Calculated properties

At the ωB97X-D3(BJ) level, the reactant complex of the gas-phase ligand exchange IrF6 + Al(N(CH3)2)3 → Ir(N(CH3)2)F5 + Al(N(CH3)2)2F (quartet electronic state) (remark: spin-contaminated) shows a d(Ir–F) for the bond broken by the reaction of 2.10 Å, an Ir-F Mayer bond order (bond broken by the reaction) of 0.30, a d(Al–N) for the bond broken by the reaction of 2.03 Å, an Al-N Mayer bond order (bond broken by the reaction) of 0.53, a d(Ir–N) for the bond formed by the reaction of 3.92 Å and an Ir-N Mayer bond order (bond formed by the reaction) of 0.00.